Computed values

| formula | symmetry | case | theory | remark | result |
|---|---|---|---|---|---|
| SiO2 (amorphous) | - | one He atom, most favorable site in one cell, center to nearest glass atom 3.07 Å before insertion, shortest contact after insertion 3.07 Å for He–O, no thermal motion | r2SCAN+rVV10 | a learned potential made the glass | highest harmonic frequency of the guest (host atoms fixed) 90 cm-1 |
| a-InGaZnO4 (low density, 5.53 g/cc) | - | O atom (bonded to 1 In, 1 Ga and 2 Zn at 1.84 to 2.16 Å), quenched sample no. 6, free of defects | HSE06 on r2SCAN geometries | such values missed their lab check; a learned potential made the glass | ¹⁷O QCC (C_Q) -3.76 MHz |
| a free-standing (011) film of 8 cation layers cut from polar orthorhombic (Pca21) HfO2 | - | polar axis c, with 2 H2O taken up on each face per 37 Å² cell | r2SCAN+rVV10 | not checked against measurements; includes the effect of the field from its faces' net charge | excess stress per surface in the direction of the 5.22 Å cell edge (positive values tensile) -1.41 N/m; surface excess stress per side of the slab, at right angles to the 5.22 Å cell axis (negative if compressive) 0.64 N/m; magnitude of the excess shear force per unit length per face along the 5.22 Å cell edge 0.03 N/m |
| ruthenium | P6_3/mmc | free-standing (0001) slab, 0.21 nm thick,, 1 monolayer | RPBE on rescaled r2SCAN geometries | not checked against measurements | E − E_bulk per atom at 0 K 2.248 eV/atom; excess energy per unit nominal surface area at 0 K 2.78 J/m^2 |